Calculated properties

orthorhombic AuNa2AsS4 [Pmn21] | HSE03 | theoretical E_gap 1.75 eV
Zn2B2SiO7 [P-421m] | vdW-DF3-opt2 | theoretical E_gap 3.44 eV
Fr2PtH4 [I4/mmm] | M06-SX | theoretical E_gap 3.28 eV
hexagonal SiS2 (silicon(IV) sulfide) [P63/mmc] | r2SCAN+D4 (remark: doubtful: the gap is so narrow that the bands may be crossed or inverted) | theoretical E_gap 0.06 eV
rhombohedral SnSc6Te10 [R-3m] | rev-vdW-DF2 | theoretical E_gap 0.20 eV
CdHg3Mg4S2Se6 [Cm], +2% uniaxial strain along [010], other dimensions held | N12-SX | theoretical E_gap 1.10 eV
monoclinic Hf2TiPd2Ni2Sb4 [Pm], 8 GPa | r2SCAN | theoretical E_gap 0.00 eV
tetragonal Ba2InBi5 [I4mm] | HSE06 | theoretical E_gap 0.00 eV
YC [Cmcm] | HISS | theoretical E_gap 0.00 eV
tetragonal SnGeSe2 [P4/mmm] | HSE06 | theoretical E_gap 0.00 eV
trigonal Pt3ZrTeSe7 [P3m1] | mBEEF | theoretical E_gap 0.00 eV
trigonal PbWS2Se2 [P-3m1] | LDA | theoretical E_gap 0.00 eV